Computed values

* CuGaCl4 (P-42c): r²SCAN+rVV10 calculated density 3.23 g/cm^3, ΔE vs. competing phases -34 meV per atom, cohesive energy (E_coh) 3.22 eV/atom
* hexagonal NaTl2 (P6/mmm): r2SCAN meta-GGA calculated density 8.40 g/cm^3, cohesive energy (E_coh) 1.85 eV/atom, N(E_F) 0.51 per eV per atom
* KH4Cl5 (I41md): r²SCAN+rVV10 calculated density 1.55 g/cm^3, cohesive energy (E_coh) 2.63 eV/atom
* orthorhombic La3Au4Sn4 (Immm): r2SCAN meta-GGA calculated density 10.12 g/cm^3, ΔE vs. competing phases 11 meV per atom, cohesive energy (E_coh) 4.31 eV/atom, N(E_F) 0.26 per eV per atom